DFT results

Calculations on the reaction [C4H12NSi]* + Ru(PhEt)(Et-chd) → [C4H12NSi]Ru(PhEt)* + Et-chd (Ru(PhEt)(Et-chd) = (1-ethyl-1,4-cyclohexadiene)(ethylbenzene)ruthenium) at a full inhibitor layer of bis(dimethylamino)dimethylsilane (bound by SiMe2(NMe2)2 + H* → SiC4H12N* + C2H7N; 2.1 per nm²) on amorphous SiO₂ with 4.1 OH/nm² (slab cell with a surface area of 1.45 nm²) with HSE06-D3(BJ)//r2SCAN+rVV10 (remark: not checked against measurements; one patch of a glass that a learned potential made; the separated products may be too high; the slab has a lower form) yield a reaction energy (from the separated reactants to the separated products) of 2.04 eV. With RPBE ΔSCF on r2SCAN+rVV10 geometries, we obtain for a Cl atom (bonded to Al, and to Ru of the surface) of intact adsorbed AlMe2Cl on bare (0001)-oriented ruthenium surface (adsorbate coverage of 0.99 per nm²) (remark: not checked against measurements; at best metastable, as a reacted form is lower) a core-level Cl 2p3/2 binding-energy shift (relative to Cl bonded to Al in gaseous AlMe2Cl, after adding the adsorbate-free surface's work function) of -1.45 eV. With ωB97X-D3(BJ), we obtain for the gas-phase ligand exchange Rh(C2H4)2Cp + AlCl3 → Rh(C2H4)2Cl + AlCpCl2 a Rh-C distance (reacting bond in the first reactant) of 2.20 Å, a Rh-C Mayer bond order (reacting bond in the first reactant) of 1.83, a Hirshfeld charge on the Rh in the first reactant of 0.37 e, a Al-Cl distance (reacting bond in the second reactant) of 2.07 Å, a Al-Cl Mayer bond order (reacting bond in the second reactant) of 1.27 and a Hirshfeld charge on the Al in the second reactant of 0.54 e. With LAK on r2SCAN geometries, we obtain for an O atom (bonded to 1 In, 1 Ga and 2 Zn at 2.00 to 2.16 Å) in amorphous In-Ga-Zn-O (In:Ga:Zn = 3:1:2) (quenched structure 1, no defects) (remark: such values missed their lab check; a learned potential made the glass) a quadrupole coupling C_Q of ¹⁷O of -2.54 MHz.